Calculated properties

We ran r²SCAN on La<sub>2</sub>Co<sub>2</sub>Br (P-6m2) and found that its wavelength (dip in reflectance) is 700 nm and its reflectance (dip in reflectance) is 36 %.

When La<sub>10</sub>Sn<sub>4</sub>O<sub>3</sub> (I4/mmm) is calculated with r²SCAN, the wavelength (dip in reflectance) is 490 nm and the reflectance (dip in reflectance) is 40 %.

We ran r2SCAN+rVV10 on MnH2Se2 (C2/m) and found that its wavelength (dip in reflectance) is 420 nm and its reflectance (dip in reflectance) is 27 %.

We ran r²SCAN on HfRuPt<sub>2</sub> (P4/mmm) and found that its wavelength (dip in reflectance) is 580 nm and its reflectance (dip in reflectance) is 47 %.

When Ba4Ir3O10 (Cmce) is calculated with r²SCAN, the wavelength (dip in reflectance) is 660 nm and the reflectance (dip in reflectance) is 7 %.

We ran r²SCAN on MnGaGe (I4/mmm) and found that its wavelength (dip in reflectance) is 480 nm and its reflectance (dip in reflectance) is 45 %.

We ran r2SCAN+rVV10 on Y<sub>4</sub>SnBi<sub>3</sub> (Pm-3m) and found that its wavelength (dip in reflectance) is 560 nm and its reflectance (dip in reflectance) is 34 %.

We ran r²SCAN on SrZn<sub>3</sub> (Cmcm) and found that its wavelength (dip in reflectance) is 510 nm and its reflectance (dip in reflectance) is 52 %.

When Sc<sub>4</sub>Ir<sub>3</sub>Pt (P4/mmm) is calculated with r²SCAN, the wavelength (dip in reflectance) is 420 nm and the reflectance (dip in reflectance) is 29 %.

We ran r²SCAN on La<sub>2</sub>W<sub>2</sub>N<sub>5</sub> (P4/mmm) and found that its wavelength (dip in reflectance) is 390 nm and its reflectance (dip in reflectance) is 31 %.

We ran r²SCAN on LaNiRhGa (R3m) and found that its wavelength (dip in reflectance) is 670 nm and its reflectance (dip in reflectance) is 54 %.

When LaNi<sub>3</sub>In<sub>6</sub> (Pmmn) is calculated with r²SCAN, the wavelength (dip in reflectance) is 480 nm and the reflectance (dip in reflectance) is 51 %.

We ran r²SCAN on Mg<sub>2</sub>Ni<sub>2</sub>In (Immm) and found that its wavelength (dip in reflectance) is 440 nm and its reflectance (dip in reflectance) is 47 %.

When ZrAg9 (C2/m) is calculated with r²SCAN, the wavelength (dip in reflectance) is 690 nm and the reflectance (dip in reflectance) is 63 %.

We ran r²SCAN on Sr<sub>2</sub>Pt<sub>4</sub>CuAs<sub>3</sub> (P-4m2) and found that its wavelength (dip in reflectance) is 700 nm and its reflectance (dip in reflectance) is 44 %.

We ran r²SCAN on ScTiPdPt (F-43m) and found that its wavelength (dip in reflectance) is 480 nm and its reflectance (dip in reflectance) is 23 %.

We ran r²SCAN on La<sub>3</sub>RhAg<sub>2</sub> (Cmmm) and found that its wavelength (dip in reflectance) is 720 nm and its reflectance (dip in reflectance) is 48 %.

We ran r²SCAN on Ca<sub>2</sub>Au<sub>4</sub>InGe<sub>3</sub> (P-4m2) and found that its wavelength (dip in reflectance) is 530 nm and its reflectance (dip in reflectance) is 43 %.

We ran r²SCAN on Zn<sub>8</sub>Al (I4/mmm) and found that its wavelength (dip in reflectance) is 470 nm and its reflectance (dip in reflectance) is 74 %.

When BaZn<sub>2</sub>Sn<sub>2</sub> (I4/mmm) is calculated with r²SCAN, the wavelength (dip in reflectance) is 450 nm and the reflectance (dip in reflectance) is 55 %.

When ScMgIn<sub>6</sub> (P4/mmm) is calculated with r²SCAN, the wavelength (dip in reflectance) is 430 nm and the reflectance (dip in reflectance) is 71 %.

When MgZrPd<sub>6</sub> (P4/mmm) is calculated with r²SCAN, the wavelength (dip in reflectance) is 410 nm and the reflectance (dip in reflectance) is 55 %.

We ran r²SCAN on Hf<sub>2</sub>CoB<sub>2</sub> (P4/mbm) and found that its wavelength (dip in reflectance) is 630 nm and its reflectance (dip in reflectance) is 44 %.

We ran r²SCAN on Cu<sub>6</sub>ZnO<sub>8</sub> (Fm-3m) and found that its wavelength (dip in reflectance) is 600 nm and its reflectance (dip in reflectance) is 25 %.